monoclinic AlAu (P2$_1$/m, monoclinic), Au-rich by 0.2 at.%, β = 92°; r²SCAN + dilute-defect thermodynamics (remark: this method missed its lab check on diffusion in compounds; a lower path may exist); effective activation energy at 300 °C of diffusion by the Au vacancy, formation plus migration (across (001)): 2.64 eV; effective activation energy at 300 °C of diffusion by the Al antisite-vacancy pair, formation plus migration (across (001)): 4.46 eV; effective activation energy at 300 °C of diffusion by the Au antisite-vacancy pair, formation plus migration (across (001)): 1.15 eV; effective activation energy at 300 °C of diffusion by the divacancy, formation plus migration (across (001)): 2.24 eV; effective activation energy at 300 °C of diffusion by the Al interstitial, formation plus migration (across (001)): 3.27 eV